First-principles data

Crystal; Symmetry; System; Functional; Remark; Surface energy per unit area [J m-2]; experimental value
BaClBr; P4/nmm; (100) slab, 9.9 Å film; DFT-PBE; -; 0.13; -
C2Si; P3m1; (11-20) slab, 8.8 Å film; WC; doubtful: it includes the strain energy of another functional's geometry; 2.49; -
rock-salt ZrC; -; (001) slab, 9.4 Å film; RPBE; doubtful: it includes the strain energy of another functional's geometry; 1.42; ZrC (Fm-3m): mean surface energy = 0.9 J/m²
CoPdNiSi6; Imm2; (100) slab, 7.7 Å film; DFT-r2SCAN; -; 1.32; -
hcp Cu; P63/mmc; (10-11) slab, 9.8 Å film; PBEsol+D3(BJ); doubtful: it includes the strain energy of another functional's geometry; 2.57; Cu (Fm-3m): mean surface energy = 1.7 J/m² (solid-vapor)
FePt; R-3m; (11-20) slab, 8.1 Å film; WC; doubtful: it includes the strain energy of another functional's geometry; 2.45; -
TiAu2; I4/mmm; (100) slab, 8.5 Å film; DFT-PBEsol; -; 2.04; -
Sc2InAlN4; R-3m; (11-20) surface, 7.9 Å film; DFT (LDA); doubtful: it includes the strain energy of another functional's geometry; 2.68; -
PtCuAl4; Cmme; (110) surface, 4.5 Å film; PET-OMat-S (machine-learned potential); -; 1.06; -
cubic Mg2Sn; -; (110) slab, 7.1 Å film; SevenNet-0 (machine-learned potential); -; 0.59; -
GaVC2; R3m; (11-20) slab, 4.9 Å film; DFT (LDA); doubtful: it includes the strain energy of another functional's geometry; 2.27; -
beta1-NiZn; -; (110) slab, 7.5 Å film; DFT-PBE; doubtful: it includes the strain energy of another functional's geometry; 1.59; -